Al2Ga4P3As3 (P-4m2), point defect Sn_Ga (site 1 of 2), 1 out of 16 / r2SCAN / lattice constant a 3.956 Å / lattice constant c 16.72 Å / mean distance from the doped site to its 4 nearest neighbours 2.592 Å / change in volume per atom 1.195 %